[r²SCAN] RbLiHfF6 (P312, No. 149) (remark: doubtful): hole mass (harmonic mean over directions) = 5.907 m_e
[r²SCAN] Mg4La2PtZn (Amm2, No. 38): elastic Debye temperature = 254.9 K
[r²SCAN] CsH5P2O8 (P-1, No. 2): calculated smallest direct gap = 6.394 eV
[PBEsol] Ba3SrNb2O9 (P-3m1, No. 164), ε_[11-20] = -1.2%, uniaxial: energy relative to the unstrained cell = 1.143 meV/atom, uniaxial stress, positive in tension = -1.875 GPa
[OFR2] V5W4 (P-3m1, No. 164): volume = 14.2 Å³/atom
[WC] Ni7Mg (Fm-3m), +1% biaxial strain in the (001) plane, other dimensions held (remark: doubtful): net magnetic moment = 0.41 μB/atom
[r²SCAN] PbCdSnTe3 (P3m1, No. 156): volume = 31.7 Å³/atom
[PBEsol] Ti3Co2PdSi3 (Amm2, No. 38): density of states within about 0.2 eV of the Fermi level = 0.825 states/eV per atom